formula; symmetry; case; method; remark; result
YGaSi2; P4/mmm; on the lattice of YGaAl2; GGA-PBEsol; doubtful; average vF 6.911 10⁵ m/s
orthorhombic CaYGaSi; Amm2; -; HSE; doubtful; average vF 3.195 10⁵ m/s
orthorhombic NbAu; Pmma; on the lattice of NbPt; HSE; doubtful; average vF 5.316 10⁵ m/s
trigonal IrAl3; P-3m1; -; optB88-vdW; doubtful; average vF 5.588 10⁵ m/s
cubic Pd3Ag; Pm-3m; -2.25% biaxial strain in the (001) plane, other dimensions held; GGA-PBEsol; doubtful; average vF 3.274 10⁵ m/s
BaCu3; R-3m; -; SOGGA11; doubtful; average vF 5.030 10⁵ m/s
tetragonal Sc2RhAu; P4/mmm; -; HSE; -; "average vF 6.616 10⁵ m/s; Hill-averaged shear modulus GH 48.72 GPa; modulus of elasticity (Hill average) 129.6 GPa; elastic stiffness c11 209.3 GPa; elastic stiffness c12 73.86 GPa; elastic stiffness c13 105.2 GPa"
tetragonal Y2AuIn; P4/mmm; -; r²SCAN+rVV10+SOC; doubtful; average vF 5.119 10⁵ m/s
hexagonal ZrGa2; P6/mmm; +1.5% shear strain between [0001] and [11-20]; GGA-PBEsol; doubtful; average vF 4.815 10⁵ m/s
tetragonal ordered Zr0.5Ti0.5Fe; P4/mmm; -; r²SCAN; doubtful; average vF 3.446 10⁵ m/s
hexagonal LaSbAs; P-6m2; -; r²SCAN; doubtful; average vF 6.967 10⁵ m/s
tetragonal Zr2TiAu; P4/mmm; on the lattice of Zr2TiCu; LDA; doubtful; average vF 2.909 10⁵ m/s